Computed values

| crystal | space group | method | magnetic moment per atom [μB per atom] |
|---|---|---|---|
| CsPuF4 | Pnma | r²SCAN+U | 0.8 |
| VPd14Sn | P4/mmm | r2SCAN | 0.1 |
| NaSn5Br12 | C2/m | r²SCAN+rVV10 | 0.1 |
| CeCu2Ge2 | I4/mmm | r2SCAN | 0.0 |
| Y4ZnBi | F-43m | r2SCAN | 0.2 |
| K3Gd(C2O4)3·3H2O | P-1 | r²SCAN+rVV10 | 0.2 |
| Y2TiPt4Ga3 | P-4m2 | r2SCAN | 0.0 |
| Ag2CuPdCl6 | P1 | r²SCAN+rVV10 | 0.0 |